| crystal | space group | case | functional | remark | substitution energy [eV] |
|---|---|---|---|---|---|
| Si2N2O | Cmc21 | Al substituting for Si, 1 in 12 | PW91 | doubtful: it includes the strain energy of another functional's geometry | 1.41 |